First-principles data

DFT (PBEsol) run on GeSnSi4N8 [P1], +1.2% uniaxial strain along [100] finished: conduction-band effective mass = 0.34 m_0
DFT (PBEsol) run on O₅WZr [I4mm], at 20 GPa finished: volume per atom = 13.6 A^3/atom